We ran r2SCAN meta-GGA on the (101) CaZr4Zn5 surface (space group P4/mmm) (9.9 Å thick layer) and found that its density of states N(E) averaged over approximately EF ± 0.2 eV is 0.812 states/eV per atom.
We ran HSE06 hybrid DFT on Ba3Pd2Zn4 (space group C2/m) and found that its density of states N(E) averaged over approximately EF ± 0.2 eV is 0.546 states/eV per atom.
We ran HSE06 hybrid DFT on the (100) NbSn2 surface (space group I4/mmm) (5.4 Å thick layer) and found that its density of states N(E) averaged over approximately EF ± 0.2 eV is 0.481 states/eV per atom.
When the (001) Ti5Ru6As surface (space group Immm) (19.3 Å thick layer) is calculated with HSE06 hybrid DFT, the density of states N(E) averaged over approximately EF ± 0.2 eV is 0.365 states/eV per atom.